{"formula": "Sr2Pd3GaSi4", "sg": "P-4m2", "xc": "r2SCAN meta-GGA", "maximum ρλ over the transport axes [×10⁻¹⁶ Ω m²]": 29.0}
{"formula": "Mg2Ni2Sn", "sg": "C2/c", "xc": "r2SCAN meta-GGA", "maximum ρλ over the transport axes [×10⁻¹⁶ Ω m²]": 17.5}
{"formula": "CaPd7Sb2", "sg": "I4/mmm", "xc": "r2SCAN meta-GGA", "maximum ρλ over the transport axes [×10⁻¹⁶ Ω m²]": 19.4}
{"formula": "Pt2AgB2", "sg": "I4/mmm", "xc": "r2SCAN meta-GGA", "maximum ρλ over the transport axes [×10⁻¹⁶ Ω m²]": 26.1}
{"formula": "EuMn2GeN", "sg": "Cmcm", "xc": "r2SCAN meta-GGA", "maximum ρλ over the transport axes [×10⁻¹⁶ Ω m²]": 155, "spin polarisation of the current [%]": -13}
{"formula": "Ti2Mo13", "sg": "P-1", "xc": "r2SCAN meta-GGA", "maximum ρλ over the transport axes [×10⁻¹⁶ Ω m²]": 11.2}
{"formula": "Hf2NbGe6", "sg": "C222", "xc": "r2SCAN meta-GGA", "maximum ρλ over the transport axes [×10⁻¹⁶ Ω m²]": 20.4}
{"formula": "La2Pd4Ga5", "sg": "Fmmm", "xc": "r2SCAN meta-GGA", "maximum ρλ over the transport axes [×10⁻¹⁶ Ω m²]": 37.4}
{"formula": "Sr2Cu4GeSb3", "sg": "P-4m2", "xc": "r2SCAN meta-GGA", "maximum ρλ over the transport axes [×10⁻¹⁶ Ω m²]": 36.8}
{"formula": "Sr3Pd2Al4", "sg": "C2/m", "xc": "r2SCAN meta-GGA", "maximum ρλ over the transport axes [×10⁻¹⁶ Ω m²]": 41.0}
{"formula": "Sr3Pd2Cu2Ge4", "sg": "Immm", "xc": "r2SCAN meta-GGA", "maximum ρλ over the transport axes [×10⁻¹⁶ Ω m²]": 57.4}
{"formula": "SrPtAs", "sg": "P-6m2", "xc": "r2SCAN meta-GGA", "maximum ρλ over the transport axes [×10⁻¹⁶ Ω m²]": 43.3}